Calculated properties

At the HSE06 level, trigonal AgPtAsO6 (P-31c, No. 163) shows a calculated minimum direct band gap of 0.59 eV. According to r²SCAN, tetragonal RbCuMnSe2 (I-4m2, No. 119) has a calculated minimum direct band gap of 1.96 eV.